Compound, Symmetry, Functional, Result
Ag4ClF3, "Pmmn, #59", r2SCAN with spin–orbit coupling, SOC-induced valence-band spin splitting 0.00 meV; spin-splitting coefficient αVB 0.00 eV Å; SOC-induced conduction-band spin splitting 0.00 meV; conduction-band spin-splitting coefficient α 0.00 eV Å
ZrRbCsCl6, "P-31c, #163", r2SCAN with spin–orbit coupling, SOC-induced valence-band spin splitting 0.00 meV; spin-splitting coefficient αVB 0.00 eV Å; SOC-induced conduction-band spin splitting 0.00 meV; conduction-band spin-splitting coefficient α 0.00 eV Å
C16H8F6O2, "P2_1/c, #14", r2SCAN with spin–orbit coupling, SOC-induced valence-band spin splitting 0.00 meV; spin-splitting coefficient αVB 0.00 eV Å; SOC-induced conduction-band spin splitting 0.00 meV; conduction-band spin-splitting coefficient α 0.00 eV Å
In3O2F5, "Pnma, #62", r2SCAN with spin–orbit coupling, SOC-induced valence-band spin splitting 0.00 meV; spin-splitting coefficient αVB 0.00 eV Å; SOC-induced conduction-band spin splitting 0.00 meV; conduction-band spin-splitting coefficient α 0.00 eV Å
C4H5O4NS, "P-1, #2", r2SCAN with spin–orbit coupling, SOC-induced valence-band spin splitting 0.00 meV; spin-splitting coefficient αVB 0.00 eV Å; SOC-induced conduction-band spin splitting 0.00 meV; conduction-band spin-splitting coefficient α 0.00 eV Å
AgLi2I3, "Cc, #9", r2SCAN with spin–orbit coupling, SOC-induced valence-band spin splitting 0.00 meV; spin-splitting coefficient αVB 0.06 eV Å; SOC-induced conduction-band spin splitting 0.00 meV
CrAgRbO4, "P31c, #159", r2SCAN with spin–orbit coupling, SOC-induced valence-band spin splitting 1 meV; SOC-induced conduction-band spin splitting 1 meV
CsAlPH, P63mc, r2SCAN with spin–orbit coupling, SOC-induced valence-band spin splitting 18 meV; SOC-induced conduction-band spin splitting 0.00 meV
InZnYTe3, "Cmcm, #63", r2SCAN with spin–orbit coupling, SOC-induced valence-band spin splitting 0.00 meV; spin-splitting coefficient αVB 0.00 eV Å; SOC-induced conduction-band spin splitting 0.00 meV; conduction-band spin-splitting coefficient α 0.00 eV Å
PbBa3Te4, "Pmmm, #47", r2SCAN with spin–orbit coupling, SOC-induced valence-band spin splitting 0.00 meV; spin-splitting coefficient αVB 0.00 eV Å; SOC-induced conduction-band spin splitting 0.00 meV; conduction-band spin-splitting coefficient α 0.00 eV Å
Y2CaSe2S2, "P2/m, #10", r2SCAN with spin–orbit coupling, SOC-induced valence-band spin splitting 0.00 meV; spin-splitting coefficient αVB 0.00 eV Å; SOC-induced conduction-band spin splitting 0.00 meV; conduction-band spin-splitting coefficient α 0.00 eV Å
ScLi3P2, "P-3m1, #164", r2SCAN with spin–orbit coupling, SOC-induced valence-band spin splitting 0.00 meV; spin-splitting coefficient αVB 0.00 eV Å; SOC-induced conduction-band spin splitting 0.00 meV; conduction-band spin-splitting coefficient α 0.00 eV Å
FrRhF4, C2/c, r2SCAN with spin–orbit coupling, SOC-induced valence-band spin splitting 0.00 meV; spin-splitting coefficient αVB 0.00 eV Å; SOC-induced conduction-band spin splitting 0.00 meV; conduction-band spin-splitting coefficient α 0.00 eV Å
ordered Sr0.2Ca0.8O, "C2/m, #12", r2SCAN with spin–orbit coupling, SOC-induced valence-band spin splitting 0.00 meV; spin-splitting coefficient αVB 0.00 eV Å; SOC-induced conduction-band spin splitting 0.00 meV; conduction-band spin-splitting coefficient α 0.00 eV Å
InSr2SbSe5, "Cmc2_1, #36", r2SCAN with spin–orbit coupling, SOC-induced valence-band spin splitting 12 meV; SOC-induced conduction-band spin splitting 0.00 meV; conduction-band spin-splitting coefficient α 0.18 eV Å
C5H2S4, P212121, r2SCAN with spin–orbit coupling, SOC-induced valence-band spin splitting 1 meV; SOC-induced conduction-band spin splitting 1 meV